Calculated properties

Q: What does r2SCAN meta-GGA give for rhombohedral ordered Mg0.6Hg0.4Te in R3m (pressure: 2 GPa) (remark: without LO-TO splitting)?
A: The maximum zone-center phonon frequency (no LO-TO splitting) is 286 cm-1.